Calculated properties

CuAl$_{3}$O$_{2}$N$_{2}$ (P$\bar{3}$m1) by HSE06 → theoretical band gap 4.0 eV
ReO$_{2}$ (Pbcn) by r²SCAN+rVV10 → shear modulus 169 GPa, Young's modulus 427 GPa
AgCuO2 (I41/a) by r²SCAN+U → net moment 0.0 μB/atom
Li2O (I41/amd), (100) surface by r2SCAN → surface energy 0.8 J/m2
Ti$_{8}$Ir$_{5}$Ag$_{3}$Sn$_{6}$As$_{2}$ (I$\bar{4}$3m) by HSEsol → energy of formation -0.6 eV/atom
ScTi2N3 (I4/mmm) by r2SCAN → energy of formation -2.0 eV/atom
Li$_{2}$Ga$_{2}$Nb$_{2}$O$_{9}$(0001) surface (P$\bar{3}$c1) by r2SCAN → ionization energy 7.1 eV
Ba$_{3}$Al$_{2}$Sb$_{4}$ (Pnnm), temperature: 900, bands: hse06, carriers: holes, doping: 19 by phonons at Γ and the response to a field (r²SCAN) → static permittivity, as AMSET was given it 15.8, polar phonon's effective energy 18 meV
delafossite CuCoO$_{2}$, temperature: 300 by r²SCAN+U → lattice thermal conductivity in its best direction at 300 K by the Boltzmann equation in r2SCAN+U 119.33 W/(m K), mean lattice thermal conductivity with one isotope of each element at 300 K by the Boltzmann equation in r2SCAN+U 117.84 W/(m K), share of the heat-carrying phonons' scattering that is by four-phonon collisions at 300 K by the Boltzmann equation in r2SCAN+U 11.7 %, free path beyond which half of the heat is carried at 300 K by the Boltzmann equation in r2SCAN+U 134.4 nm, lattice thermal conductivity along a at 300 K by the Boltzmann equation in r2SCAN+U 119.33 W/(m K), lattice thermal conductivity along b at 300 K by the Boltzmann equation in r2SCAN+U 119.33 W/(m K)
BS (P-3m1) by optB86b-vdW → volume 14 Å³/atom
LiPd$_{2}$Cu$_{2}$ (R$\bar{3}$m) by r2SCAN → density 9.00 g/cm³, states at Fermi level 0.25 per eV per atom
Cu$_{2}$CdGeTe$_{2}$S$_{2}$ (C2) by r2SCAN → lattice thermal conductivity in its best direction at 300 K by the Boltzmann equation in r2SCAN 3.84 W/(m K)
MgZn2O3 (Immm), (130) surface by r2SCAN → surface energy 0.9 J/m2
NaCl-type SnSe by HSEsol → net moment 0.0 μB/atom
MgAl$_{3}$ (R$\bar{3}$m) by PBEsol → volume 18 Å³/atom
AgHgZnInS4 (I-4) by r2SCAN → bulk modulus 64 GPa
NaScTi$_{2}$O$_{6}$ (P312) by PBE0 → net moment 0.0 μB/atom
Li2SrCaCu2Si2S8 (P1) by r2SCAN → density 2.95 g/cm³, energy above competing phases 45 meV/atom, cohesive energy 4.24 eV/atom
ordered Zr$_{0.25}$Ti$_{0.75}$ (P6/mmm) by r2SCAN → volume 19 Å³/atom
Ba$_{2}$Hg$_{3}$S$_{2}$ (P4/nmm) by r2SCAN → density 7.10 g/cm³, cohesive energy 2.95 eV/atom, states at Fermi level 0.11 per eV per atom
TaZn$_{2}$Ga(110) surface (P4/mmm) by r2SCAN → work function 4.2 eV
SnSb4As3 (R3m) by r2SCAN → volume 28 Å³/atom
RbBiSb (C2/m) by HSE06 → theoretical band gap 0.5 eV
DyZrNS2 (C2/m) by r2SCAN → energy of formation -2.1 eV/atom
Hf$_{4}$O$_{5}$N$_{2}$ (I4cm) by HSE06 → theoretical band gap 4.1 eV
LaNiC (P42/mmc) by r2SCAN → volume 17 Å³/atom
MgGeF$_{6}$ (R$\bar{3}$) by r2SCAN → volume 12 Å³/atom
NdDyBiO$_{4}$Br (P4mm), carriers: electrons, per-atom: 0.05 by r2SCAN → superconducting temperature with 0.05 electrons per atom in r2SCAN 4.0 K, superconducting temperature by anisotropic theory with 0.05 electrons per atom in r2SCAN 4.0 K, electron-phonon coupling λ with 0.05 electrons per atom in r2SCAN 0.71, logarithmic mean energy of the phonons that couple with 0.05 electrons per atom in r2SCAN 11.6 meV
MoNS (P6$_{3}$/mmc) by r²SCAN+rVV10 → bulk modulus 87 GPa
LiOsPt (P3m1) by r2SCAN → net moment 0.0 μB/atom
K$_{2}$NaSbSe$_{2}$S$_{2}$ (Fmm2) by r2SCAN → electronic permittivity 4.34
Cu$_{3}$SiS$_{4}$ (I$\bar{4}$2m) by r2SCAN → volume 17 Å³/atom